First-principles data

compound, symmetry, theory, number of electrons outside the atoms per formula unit
tetragonal Y5InGa2, I4/mcm, r2SCAN meta-GGA, 0.04
rhombohedral Ba6Tc2ON6, R-3, r2SCAN meta-GGA, 0.29